Simulation summary

TiN(111), with a full layer of O in the places of the next N, surface Ti atom (bonded to 6 N; 3.4 Å below the surface's top heavy atom; one of 12 alike) | r2SCAN ΔSCF on r2SCAN+rVV10 geometries (remark: its lab check passed, but had no case like this; an idealized termination; its calibration, in a metal, may not carry over) | Ti 2p3/2 binding energy (referenced to the Fermi level, calibrated to one measured line): 454.65 eV
orthorhombic Hf0.5Zr0.5O2 capacitor with TiN(111) electrodes and an excess of 5.6 oxygen atoms per nm², Ti atom (bonded to 3 N at 2.07 to 2.10 Å and 2 O at 2.15 to 2.37 Å; 2.1 Å from the defect's centre; in the electrode's outer plane that the polarization points away from) at an O vacancy (1.3 Å outside the electrode's outer plane that the polarization points away from) in a stack | PBEsol ΔSCF on r2SCAN geometries (remark: atoms' shifts narrowly missed their lab check; one small model of the interface; the oxide has a head-to-head domain wall) | Ti 2p3/2 binding energy relative to the Fermi level, calibrated to one measured line: 455.23 eV | shift in the titanium 2p binding energy from its average in the interior of the electrode in the structure without the defect: -0.36 eV | Ti 2p binding energy shift due to initial-state effects, relative to the line averaged over the electrode interior before the defect is introduced: -0.19 eV | Ti 2p CLS, final-state part (ref. electrode interior mean, no defect): -0.17 eV
TiSi2(001) (Strukturbericht C54, clean surface), surface Ti atom (bonded to 8 Si, and to F of the adsorbate; 0.1 Å above the adsorbate-free surface's top heavy atom; one of 2 alike) beside reacted hexafluorobutadiene (split into C4F3 (on Si and Ti) and 3 × F (on Ti)), adsorbed at an areal density of 0.64/nm² | r2SCAN ΔSCF on r2SCAN+rVV10 geometries (remark: its lab check passed, but had no case like this; the thin slab distorts; the surface is metastable, as it has a lower form; its calibration, in a metal, may not carry over; other products may be lower) | Ti 2p3/2 binding energy (referenced to the Fermi level, calibrated to one measured line): 454.46 eV
gaseous tetrakis(dimethylamido)titanium (Ti(NMe2)4), Ti atom (bonded to 4 N), free molecule | HSE06 ΔSCF on r2SCAN+rVV10 geometries (remark: its calibration, in a metal, may not carry over; less sure for a transition metal in a compound) | Ti 2p3/2 core-electron binding energy (CEBE) relative to vacuum after calibration to a single measured line: 460.57 eV
fluorinated anatase TiO2(101), with 5.2 terminal F and 5.2 bridging F per nm², surface Ti atom (bonded to 2 F and 4 O; 1.7 Å below the surface's top heavy atom; one of 6 alike) | PBEsol ΔSCF on r2SCAN+rVV10 geometries (remark: its lab check passed, but had no case like this; its calibration, in a metal, may not carry over; less sure, as electrons probably drifted into a level that the hole pulls down; functionals disagree widely; less sure for a transition metal in a compound) | Ti 2p3/2 core-electron binding energy (CEBE) relative to vacuum after calibration to a single measured line: 465.13 eV
monoclinic HfO2(010) between TiN(001) electrodes with 3.7 more O per nm², Ti atom (bonded to 1 H at 1.92 Å and 5 N at 1.99 to 2.16 Å; bonded to the added H; 2.1 Å into the electrode from the electrode's outer plane) at interstitial H (2.7 Å into the electrode from the electrode's outer plane) in a stack | r2SCAN ΔSCF (remark: atoms' shifts narrowly missed their lab check; one small model of the interface) | Ti 2p3/2 binding energy relative to the Fermi level, calibrated to one measured line: 454.87 eV | shift in the titanium 2p binding energy from its average in the interior of the electrode in the structure without the defect: -0.09 eV
TiN(001)/a-Al2O3/TiN(001) stack with 5.2 extra O atoms per nm², Ti atom (bonded to 1 O at 1.80 Å and 5 N at 2.08 to 2.27 Å; in the electrode's outer plane) in a stack | LAK ΔSCF on r2SCAN geometries (remark: atoms' shifts narrowly missed their lab check; one small model of the interface; the stack has a lower, rebuilt form) | Ti 2p3/2 binding energy relative to the Fermi level, calibrated to one measured line: 455.90 eV | Ti 2p BE shift vs. the electrode-interior average: 0.99 eV
TiN(001)/monoclinic ZrO2(010)/TiN(001) capacitor with excess oxygen (5.5 atoms/nm²), Ti atom (bonded to 3 O at 1.91 to 2.05 Å and 3 N at 1.97 to 2.21 Å; bonded to the added N; 0.9 Å outside the electrode's outer plane) at interstitial N (0.7 Å outside the electrode's outer plane) in a stack | LAK ΔSCF on r2SCAN geometries (remark: atoms' shifts narrowly missed their lab check; one small model of the interface; includes a wider rearrangement of the stack) | Ti 2p3/2 binding energy relative to the Fermi level, calibrated to one measured line: 456.24 eV | shift in the titanium 2p binding energy from its average in the interior of the electrode in the structure without the defect: 1.32 eV
gaseous tetramethoxotitanium (Ti(OMe)4), Ti atom (bonded to 4 O), free molecule | r2SCAN ΔSCF on r2SCAN+rVV10 geometries (remark: its calibration, in a metal, may not carry over; less sure for a transition metal in a compound) | Ti 2p3/2 core-electron binding energy (CEBE) relative to vacuum after calibration to a single measured line: 462.65 eV
amorphous HfO2 layer between (001)-oriented Ti3AlC electrodes, Ti atom (bonded to 1 O at 2.00 Å, 1 C at 2.09 Å and 4 Al at 2.74 to 3.05 Å; in the electrode's outer plane) in a stack | LAK ΔSCF on r2SCAN geometries (remark: atoms' shifts narrowly missed their lab check; one small model of the interface; the stack's own moments are left out) | Ti 2p3/2 binding energy relative to the Fermi level, calibrated to one measured line: 454.14 eV | Ti 2p BE shift vs. the electrode-interior average: -0.03 eV
clean NiAl(110), Ti atom (bonded to 4 N, and to 2 Ni of the surface) of intact adsorbed Ti(NMe2)4, adsorbed at an areal density of 1.08/nm² | RPBE ΔSCF on r2SCAN+rVV10 geometries (remark: its lab check passed, but had no case like this; its calibration, in a metal, may not carry over; less sure for a transition metal in a compound) | Ti 2p3/2 binding energy (referenced to the Fermi level, calibrated to one measured line): 455.25 eV